hcp Ru (11-23)[1-100] symmetric tilt grain boundary containing Ge, solute on the Ru site 1.2 Å away from the interface plane, boundary area of 0.83 nm² per solute atom; r²SCAN (remark: this method missed its lab check); segregation energy from a substitutional site in bulk Ru (negative if bound): -1.00 eV